Task: estimate the r²SCAN+rVV10 result for trigonal Ga2S (space group P-3m1).
Answer: magnetization M 0.00 μB per atom

Task: estimate the anisotropic Eliashberg theory in r²SCAN result for orthorhombic Cd6Sc5Li (space group Immm).
Answer: r2SCAN superconducting critical temperature from the anisotropic Eliashberg equations with any spin–orbit coupling (SOC) correction applied 0.0 K

Task: estimate the r2SCAN meta-GGA result for monoclinic Zr2Y3N4 (space group C2/m).
Answer: magnetization M 0.00 μB per atom

Task: estimate the HSE06 hybrid DFT result for monoclinic ZnCu2GeTe2S2 (space group C2).
Answer: calculated lowest direct bandgap 1.07 eV

Q: What does r2SCAN meta-GGA give for tetragonal Co2Fe (space group P4/mmm)?
A: The red-green coordinate a* minus yellow-blue coordinate b* is 3.4.

Q: What does G0W0 from r²SCAN (with r²SCAN's spin-orbit coupling added) give for monoclinic Mg2GeSiN4 (space group Pc)?
A: The calculated lowest direct G₀W₀ quasiparticle gap including SOC is 5.70 eV and the calculated energy difference between the lowest direct and fundamental quasiparticle gaps (G₀W₀ including spin–orbit coupling) is 0.21 eV.

Task: estimate the r2SCAN meta-GGA result for rhombohedral Sc8As4S3 (space group R-3m) (spin-orbit: if heavy).
Answer: r2SCAN electron-phonon resistivity at room temperature in the lowest-resistivity direction, including any SOC correction 41.72 μΩ·cm, maximum-to-minimum directional resistivity ratio from r2SCAN with any spin-orbit coupling correction 1.09, r2SCAN Ziman electron-phonon resistivity at 77 K, SOC-corrected where applicable 4.81 μΩ·cm, temperature coefficient of the phonon-limited resistivity at room temperature (r2SCAN, with any spin-orbit correction) 0.385 % per K, electron mean free time in the Drude model at room temperature 13.6 fs and Drude plasma frequency calculated with r2SCAN 2.85 eV

Task: estimate the r2SCAN meta-GGA result for sulvanite-type TaCu3Se4.
Answer: formation enthalpy -0.60 eV atom⁻¹

Task: estimate the r2SCAN meta-GGA result for sulfospurrite (Ca5Si2O12S).
Answer: magnetization M 0.00 μB per atom

Q: What does HSEsol give for rhombohedral GaLaTe2 (space group R-3m)?
A: The cell volume per atom is 33.3 A^3/atom.

Q: What does r2SCAN meta-GGA give for the (11-20) surface of AgScSe2 (space group P3m1)?
A: The surface energy σ is 0.51 J m-2.

Task: estimate the r²SCAN+rVV10 result for the (112) surface of BaPb2Bi2 (space group I4/mmm).
Answer: electron work function 3.61 eV

Q: What does Boltzmann equation in r²SCAN+U give for Cr2TeO6 (space group P42/mnm) (remark: without scattering by spins)?
A: The lattice thermal conductivity anisotropy κ_max/κ_min at room temperature (r2SCAN+U, BTE) is 1.33, the smallest principal value of the lattice thermal conductivity tensor at room temperature from the Boltzmann transport equation with r²SCAN+U is 38.51 W m⁻¹ K⁻¹ and the average lattice thermal conductivity at room temperature (r2SCAN+U) is 42.74 W m⁻¹ K⁻¹.

Q: What does PBEsol, with HSE06's band energies give for rhombohedral AlSiP (space group R3m) (remark: not converged)?
A: The electron valley factor is 8.1.

Task: estimate the Boltzmann equation in the hybrid HSE06 result for triclinic V2Zn2CuO8 (space group P-1).
Answer: proportion of lattice thermal conductivity due to interband phonon tunnelling at room temperature (Boltzmann transport, HSE06) 6.36 % and average phonon linewidth-to-frequency ratio at room temperature from the Boltzmann transport equation with HSE06 2.54 %

Task: estimate the r2SCAN meta-GGA result for a (411)-oriented tetragonal Fe8Mn surface (space group I4/mmm).
Answer: surface energy σ 2.50 J m-2

Q: What does r2SCAN meta-GGA give for monoclinic CoCuAg2O4 (space group P2/m) (spin-unpolarized)?
A: The density is 7.35 g/cm3, the cohesive energy per atom is 3.93 eV atom⁻¹ and the total DOS at the Fermi energy is 0.598 per eV per atom.

Q: What does r2SCAN meta-GGA give for InAlN2 (space group Pna21)?
A: The a-axis lattice thermal conductivity at room temperature (r2SCAN, phonon BTE) is 49.84 W m⁻¹ K⁻¹, the b-axis lattice thermal conductivity at room temperature from the Boltzmann transport equation with r2SCAN is 53.94 W m⁻¹ K⁻¹, the c-axis κ_lat at room temperature from first-principles Boltzmann transport (r²SCAN) is 52.63 W m⁻¹ K⁻¹, the thermal-conductivity-weighted median phonon mean free path at room temperature from r2SCAN BTE calculations is 600.9 nm, the r2SCAN-BTE orientationally averaged lattice thermal conductivity at room temperature in the isotopically pure limit is 52.39 W m⁻¹ K⁻¹ and the four-phonon contribution to the total scattering rate of heat-carrying phonons at room temperature (BTE, r2SCAN) is 3.0 %.

Q: What does r2SCAN meta-GGA give for a (310)-oriented tetragonal WTi4C5 surface (space group I4/m)?
A: The electron work function is 3.93 eV.

Task: estimate the r2SCAN meta-GGA result for tetragonal Pt4Ni3Ta (space group I4/mmm).
Answer: RMS Fermi velocity vF,rms 2.64 10⁵ m/s, Drude plasma frequency for E ∥ a 3.09 eV, intraband plasma frequency for b-axis polarisation 3.09 eV and ωp (E ∥ c) 2.28 eV

Task: estimate the a learned potential, in random cells that it relaxed and DFT didn't result for tetragonal GaZnPt2 (space group P4/mmm) (pair: Ga Zn).
Answer: MLIP ordering energy (MLIP-relaxed cells, no DFT relaxation) 10 meV/atom

Task: estimate the DD-RSH-CAM with spin-orbit coupling result for cubic ordered In1.5Ga0.5O3 (space group Ia-3).
Answer: calculated DD-RSH-CAM direct–fundamental gap difference Eg,dir − Eg 0.08 eV

Task: estimate the r2SCAN meta-GGA result for a (210)-oriented tetragonal TiMg2O4 surface (space group P4122).
Answer: surface energy σ 1.51 J m-2

Q: What does r2SCAN meta-GGA give for ScRh2Sn2 (space group Pmmn)?
A: The cell volume per atom is 19.1 A^3/atom.